crystal; symmetry; case; method; remark; result
aluminum nitride; -; platinum substituting for aluminum (PtAl), ground-state structure at each charge state q; hybrid DFT (HSE06); not checked against measurements; "(+1/0) charge transition level above the VBM at -1.5% hydrostatic volume change 1.684 eV; (+1/0) charge transition level above the VBM at +1.5% hydrostatic volume change 1.596 eV; CTL (+1/0) referenced to the valence band edge, -2% in-plane biaxial strain on (001) 1.604 eV; CTL (+1/0) referenced to the valence band edge, +2% in-plane biaxial strain on (001) 1.660 eV; Fermi level above EV at which the stable charge state changes between +1 and 0, for the lowest-energy defect orientation at -1% strain under uniaxial stress along [100] 1.638 eV; Fermi level above EV at which the stable charge state changes between +1 and 0, for the lowest-energy defect orientation at +1% strain under uniaxial stress along [100] 1.641 eV"
monoclinic HZO; Pc, No. 7; gallium substituting for hafnium (GaHf), total magnetic moment 1 μB for q = -2 and 0 μB for q = -3; DFT (r2SCAN); "one charge is never the lowest (negative U); the same atoms are lower as another defect; the host also self-traps holes; such values missed their lab check"; spectral width of the emission at T = 0 K (h⁺ capture, initial q = -3) 0.53 eV
extra O atom at an interstitial site in a stack of amorphous Ta2O5 between TiN(001) electrodes; -; 1.9 Å from the outermost atomic plane of the electrode at interface 2, 8.6×10¹³ cm⁻²; LAK; one site in one model; "Bader electron transfer from the defect to the electrode -0.75; net atomic charge of O from Bader analysis -1.25 e"
aqueous Si-O scission with HF as the etching species (Si(OH)3-OSi(OSiH3)3 cluster for SiO2); -; explicit solvation by 3 further H2O, 1 mol dm⁻³ etchant, by an associative mechanism; ωB97M-V/SMD//B3LYP-D4; this method missed its lab check; "electronic energy change on forming the reactant complex from the isolated reactants -36.2 kJ mol⁻¹; electronic energy of TS1 (Si–F bond formation and 3 H transfers) relative to the separated reactants -6.1 kJ mol⁻¹; electronic energy of adduct IM1 with respect to the separated reactants -61.2 kJ mol⁻¹; electronic energy of the second saddle point (H transfer) relative to the separated-reactant asymptote -49.5 kJ mol⁻¹; E_elec rel. to isolated reactants (2nd intermediate, adduct) -49.0 kJ mol⁻¹; electronic energy of TS3 (Si–O bond cleavage and H transfer) relative to separated reactants -29.7 kJ mol⁻¹"